NbS₈W₃ in R3̄m | rev-vdW-DF2 (remark: doubtful: the cell and its end members may not have kept one structure) | ΔH_mix relative to NbS₂ (R3̄m) and WS₂ (R3̄m) -7.705 meV atom⁻¹